First-principles data

When ordered Cd0.25Zn0.75Se0.125S0.625Te0.25 [Cmm2, no. 35] (+2% biaxial strain in the (001) plane) is calculated with PBE, the harmonic average of the effective mass of holes over crystal directions is 0.295 m0, the strain energy Es is 3.619 meV per atom and the mean in-plane stress (negative in compression) is 1.265 GPa.